Q: What does r²SCAN give for Mg(Hf)-Ti(Hf) in monoclinic HfO2 (space group P2_1/c, monoclinic) (spin magnetic moments of 0 and 1 μB in charge states 0 and -1, respectively, metastable in charge state -1) (remark: one charge is never the lowest (negative U); one vibration describes it poorly; the host also self-traps holes; from an extrapolated curve; such barriers missed their lab check, and real ones can be far lower)?
A: The activation barrier for capture of a hole at charge -1, Marcus model is 0.30 eV.